Computed values

tetragonal Y3Rh2Sn(101) surface in P4/mmm, No. 123, 9.7 Å thick layer; r²SCAN; surface formation energy: 1.39 J/m²
rhombohedral LaAg2Zn(11-20) surface in R-3m, No. 166, 4.6 Å thick layer; r2SCAN+SOC; electronic density of states near the Fermi level (within about 0.2 eV): 0.924 states/eV per atom
cubic Ta7Ir in Pm-3, No. 200, neutral vacant tantalum site (14-fold site), cell size N_atoms = 32; HSE; electronic density of states near the Fermi level (within about 0.4 eV): 0.651 states/eV per atom
hexagonal In3AlO6 in P-6m2, No. 187, phosphorus substituting for oxygen (next to 4 In), 1 in every 18 substituted; HSE (remark: doubtful: it includes the strain energy of another functional's geometry); energy of substitution: 5.42 eV
orthorhombic CoNi3Si8 in Fmmm, No. 69, antimony substituting for silicon, 1 in every 16 substituted; PET-OMAD-S (machine-learned potential); energy of substitution: 2.00 eV
trigonal Nb2CuCS2 in P3m1, No. 156; LDA; electronic density of states near the Fermi level (within about 0.4 eV): 0.292 states/eV per atom
hexagonal Zr3RhCo2Ga3(10-10) surface in P-62m, No. 189, 12.0 Å thick layer; r²SCAN; calculated band gap: 0.00 eV
tetragonal AgBGeO4 in I-4, No. 82, neutral vacant germanium site, cell size N_atoms = 28; LDA+SOC (remark: doubtful: the moment doesn't fit the electron count, so bands are partly filled on this k-mesh); total magnetic moment per cell: 2.646 Bohr magnetons; maximum atom-resolved spin moment: 0.351 Bohr magnetons; largest single-atom μ_orb (magnitude): 0.077 Bohr magnetons
BaGeAs in P-6m2, (11-20) surface, 13.7 Å film; GGA-PBEsol; electronic density of states near the Fermi level (within about 0.2 eV): 0.284 states/eV per atom
tetragonal HfCo4Ge6 in I-42m, No. 121; PET-OMat-S (machine-learned potential); single-crystal elastic constant C44: 60.25 GPa; isotropic Poisson ratio (VRH): 0.287; speed of sound (longitudinal, polycrystalline): 5.132 km/s; isotropic aggregate VS: 2.803 km/s; Debye temperature from elastic constants: 377.2 K
LaSnSe in I4/mmm, neutral Se interstitial, 30-atom cell; optPBE-vdW; electronic density of states near the Fermi level (within about 0.4 eV): 0.296 states/eV per atom
tetragonal TmCo2B2C(100) surface in I4/mmm, No. 139, 6.9 Å thick layer; GGA-PBEsol; workfunction: 4.27 eV